DFT results

When a neutral Sc vacancy in cubic intermetallic Sc9Co3Sn4 (Pm-3m) (under scandium-rich conditions) is calculated with r2SCAN meta-GGA, the energy of formation is -0.1 eV.
We ran r2SCAN meta-GGA on a neutral N vacancy in Ti5MoN6 (P4/mmm) (N-rich) and found that its energy of formation is -0.5 eV.
We ran r2SCAN meta-GGA on a neutral Fe vacancy in L10 FePt (under iron-rich conditions) and found that its energy of formation is 1.5 eV.
When a neutral O vacancy in monoclinic lithium iron aluminum oxide (Li3FeAl2O6) (C2/m) (under oxygen-rich conditions) is calculated with r2SCAN+U, the energy of formation is 5.5 eV.
When a neutral N vacancy in ScAl9N10 (P3m1) (N-rich) is calculated with r2SCAN meta-GGA, the energy of formation is 4.4 eV.
We ran r2SCAN meta-GGA on a neutral N vacancy in rhombohedral scandium titanium nitride (ScTiN) (R-3m) (under nitrogen-rich conditions) and found that its energy of formation is 4.8 eV.
We ran r2SCAN meta-GGA on a neutral Fe vacancy in hexagonal iron aluminum silicide (FeAl2Si) (P63/mmc) (under iron-rich conditions) and found that its energy of formation is 2.8 eV.
We ran r2SCAN+rVV10 on a neutral Ag vacancy in orthorhombic cesium silver vanadium telluride (Cs2AgVTe4) (Fddd) (under silver-rich conditions) and found that its energy of formation is 1.1 eV.